Simulation summary

B2 VRu (Pm-3m) / r²SCAN / average DOS within approximately ±0.4 eV of the Fermi level: 1.572 states/eV per atom
monoclinic Rh₉Sc₂La(100) (C2/m), film thickness 12.6 Å / rVV10 / average DOS within approximately ±0.2 eV of the Fermi level: 1.024 states/eV per atom